Bi3Te2S (space group P-3m1) (-1.6% biaxial strain in the (0001) plane) was studied in PBE+D3(BJ), where its lowest optical phonon at the zone centre (negative if imaginary) equals 18.82 cm⁻¹.

Al2Li3 (space group No. 166) was studied in r2SCAN, where its theoretical band gap equals 0.0 eV.